Task: estimate the r2SCAN meta-GGA result for an In atom (bonded to 6 O; 2.97 Å from the defect) at interstitial H (charge -1; as a hydroxyl; nearest metals In at 2.6 Å, In at 2.7 Å, In at 3.0 Å, In at 3.2 Å and In at 3.2 Å) in am-In2O3 (remark: such values missed their lab check, which had only other elements; a learned potential made the glass; it may ionize in a larger cell; metals trap two of the electrons, and in HSE06 such forms are almost never as stable as charge +1; includes a lasting rearrangement of the glass; the sign means little, as η is near 1).
Answer: quadrupole coupling constant C_Q of ¹¹⁵In 206 MHz and electric-field-gradient (EFG) asymmetry η 0.93

Q: What does HSE06 hybrid DFT give for a substitutional Ag impurity paired with H at an interstitial site in c-Si (net spin 2 μB at charge 0 and 1 μB at charge -1) (remark: the spin is unsure; such energies were too low in their lab check)?
A: The vertical transition energy for radiative electron capture, initial charge state 0 is 0.25 eV, the vertical photoionisation energy for electron release from charge state -1 is 0.54 eV, the vertical emission energy for recombination of a valence band hole with the defect in charge state -1 is 0.60 eV and the vertical photoionisation energy for hole release from charge state 0 is 0.89 eV.

Q: What does HSE06 hybrid DFT give for interstitial C in 4H-SiC (P63mc) (4H polytype, charge +1, spin 1/2, about C1 symmetry, nucleus: C with 4 Si at 1.84 to 1.90 Å, 2.79 Å from the atom with the most spin)?
A: The smallest-magnitude principal value of the ¹³C hyperfine tensor is 19.3 MHz, the intermediate-magnitude principal value of the ¹³C hyperfine tensor is 19.7 MHz, the A(¹³C) principal value (largest in magnitude) is 32.4 MHz and the core-polarization correction to the ¹³C Fermi-contact hyperfine coupling is -4.10 MHz.

Task: estimate the ωB97M-V//ωB97X-D3(BJ) result for the reactant complex of the gas-phase abstraction TaH3Cp2 + H → TaH2Cp2 + H2 (doublet) (remark: not checked against measurements; strong spin-orbit coupling is left out).
Answer: H_rel (298 K, separated reactants as zero) 1.0 kJ mol⁻¹

Task: estimate the PBEsol + a wind-force scattering model result for the vacancy-mediated Si self-diffusion jump in YSi (Cmcm) (4.28 Å jump with fractional vector -1, 0, 0) (remark: the same calculation in r2SCAN missed its lab check; not relaxed in its magnetic state; the calculated sign isn't robust; its sign is often wrong in transition metals).
Answer: wind effective valence times resistivity, K, with the current parallel to the atomic jump (negative sign for a wind force along the electron flow) 6 μΩ·cm

Q: What does HSE06 on r2SCAN geometries give for an O atom (bonded to 2 Ga and 1 Zn; 2.81 Å from the defect) at an O vacancy holding two H (charge +2; as one H on metal and a hydroxyl; the missing O was bonded to 1 In, 1 Ga and 2 Zn; nearest metals Ga at 1.9 Å, Zn at 2.1 Å, Zn at 2.5 Å, In at 2.6 Å and Ga at 3.5 Å) in melt-quenched amorphous InGaZnO4 (quench rate 3 K/ps) (remark: such values missed their lab check; a learned potential made the glass; includes a lasting rearrangement of the glass)?
A: The NQCC C_Q for ¹⁷O is 4.18 MHz.

Task: estimate the PBE0-D3(BJ) result for gaseous SiCpF3.
Answer: closest Si-C separation between the central atom and its ligands 1.853 angstrom, max. Si-C bond length (central atom to ligand) 3.522 angstrom, Si-F bond length (central atom to ligand) 1.573 angstrom, intrinsic atomic orbital charge on the central Si 1.95 e and Q_Bader of the central Si 3.21 e

Q: What does HISS give for O-site vacancy in amorphous quaternary In–Ga–Zn–O, In:Ga:Zn = 5:1:3 (Fermi level at the conduction band minimum, against ½O2) (remark: a learned potential made the glass; not checked against measurements; some of its traps are shallow in r2SCAN, and may ionise in a larger cell)?
A: The standard deviation of the formation energy over sites, charge state 0 is 0.38 eV.

Q: What does RPBE give for As diffusion along the Σ5 (310)[001] symmetric tilt grain boundary in fcc Cu (remark: the same calculation in r2SCAN missed its lab check)?
A: The sum of migration energy along [001] and any defect formation energy is 0.75 eV, the sum of migration energy along [1-30] and any defect formation energy is 1.04 eV, the change in diffusion activation energy from bulk to boundary (direction of lowest activation energy) is -0.68 eV and the activation enthalpy of s·δ·D_gb relative to volume diffusion, lowest-energy direction is -1.20 eV.

Task: estimate the rev-vdW-DF2 result for a single Mo-for-Ni substitution 0.3 Å under the mixed Ni–Si termination of NiSi(111) (axes b < a < c, Mo relaxes off the site).
Answer: vertical offset of Mo above the highest atoms of the clean substrate -0.64 angstrom, off-site displacement of Mo 1.43 angstrom, nearest Mo–Si separation 2.38 angstrom, nearest Mo–Ni separation 2.71 angstrom, net Bader charge of Mo 0.19 e and largest shift in a host atom's position 0.99 angstrom

Q: What does r2SCAN ΔSCF on r2SCAN+rVV10 geometries give for a surface Si atom (bonded to 3 Ge, and to S of the adsorbate; 0.5 Å below the adsorbate-free surface's top heavy atom) beside reacted H2S (split into SH (on Si) and H (on Ge)) on bare Si0.5Ge0.5(100), with buckled dimers (p(2×2)) (coverage 0.82 per nm²) (remark: its lab check passed, but had no case like this; one random arrangement of the alloy; other products may be lower)?
A: The Si 2p3/2 binding energy (referenced to the vacuum level of the adsorbate-free surface, calibrated to one measured line) is 104.67 eV, the ΔBE(Si 2p3/2) vs. the substrate peak is 0.46 eV, the initial-state contribution to the Si 2p3/2 core-level shift relative to the substrate peak is 0.30 eV and the Si 2p3/2 core-level shift from the substrate line (final-state part only) is 0.16 eV.

Task: estimate the binary-encounter-Bethe (BEB) theory on Hartree-Fock orbitals with an ωB97M-V threshold result for gaseous SnH3(NEt2) (name: (diethylamido)trihydridotin) (remark: not checked against measurements).
Answer: Maxwellian-averaged ionization rate coefficient at an electron temperature of 2 eV 6e-16 m³/s, Maxwellian-averaged ionization rate coefficient at an electron temperature of 3 eV 4.1e-15 m³/s, Maxwellian-averaged ionization rate coefficient at an electron temperature of 5 eV 2.5e-14 m³/s and Maxwellian-averaged ionization rate coefficient at an electron temperature of 10 eV 1.3e-13 m³/s

Task: estimate the r2SCAN + transition-state theory result for an O vacancy in amorphous In-Ga-Zn oxide (In:Ga:Zn = 10:1:1) (mean over samples) (remark: a learned potential made the glass; not checked against measurements).
Answer: E_a of defect diffusion in charge state +2, 100–400 °C 1.17 eV

Task: estimate the PBE0-D3(BJ) result for the gas-phase reaction Ge(NMe2)3(OH) → Ge(NMe2)2(OH) + NMe2.
Answer: Ge-N bond length to the leaving ligand in the reactant 1.829 angstrom, cumulative Wiberg-Mayer bond order of the leaving ligand to the remaining fragment 0.81, relaxed bond force constant k_relaxed for the bond that dissociates 315 N/m, Σq_Bader over the atoms of the leaving ligand, reactant state -0.55 e and bond snapping energy (electronic, unrelaxed fragments) 312 kJ mol⁻¹

Task: estimate the HSE06 hybrid DFT result for O at an interstitial site in α-GeTe (remark: a lower state may be missing; spin-orbit coupling matters here, and is left out; this method missed its lab check).
Answer: (0/2-) transition level above the valence band 0.09 eV and (0/2-) transition level below the conduction band 0.63 eV

Q: What does ωB97X-D3(BJ) give for the reactant complex of the gas-phase addition MoO2I2 + HCHO → Mo(HCOO)(OH)I2 (singlet)?
A: The interatomic distance R(H-C) for the bond cleaved during the reaction is 1.11 angstrom, the Mayer bond order of the reaction's scissile H–C bond is 0.93, the d(H–O) for the bond formed by the reaction is 2.42 angstrom, the MBO of the H–O bond that forms in the reaction is 0.00, the d(C–O) for the bond formed by the reaction is 4.99 angstrom and the MBO of the C–O bond that forms in the reaction is 0.00.